Calculations on La2SiTe (No. 194) with r2SCAN+rVV10 yield a Vzz at the Te nucleus of 0.90 ×10²¹ V/m² and an electric field gradient asymmetry η at the tellurium nucleus of 0.00.
With r2SCAN, we obtain for CaMgPd2Ge2 (No. 164) a Pd 4d electron count per atom (filled states) of 9.4, a DOS-weighted average of E − EF over occupied Pd 4d states of -3.61 eV, a Ge 4s electron count per atom (filled states) of 1.6, a DOS-weighted average of E − EF over occupied Ge 4s states of -8.78 eV, a Ge 4p electron count per atom (filled states) of 3.4 and a DOS-weighted average of E − EF over occupied Ge 4p states of -2.96 eV.
With r2SCAN+rVV10, we obtain for La2Pt2Bi (No. 127) a closest Pt–Pt contact distance of 2.82 Å, a distance between the nearest lanthanum and platinum atoms of 3.00 Å and a distance between the nearest platinum and bismuth atoms of 3.20 Å.
With r2SCAN+rVV10, we obtain for BeGeSb2 (No. 122) a ∂Eg/∂p of -32.4 meV/GPa, a calculated volume deformation potential of the band gap aV of 1.94 eV, a calculated dE_g^dir/d ln V of 1.81 eV and an inverse volume compressibility of 60.0 GPa.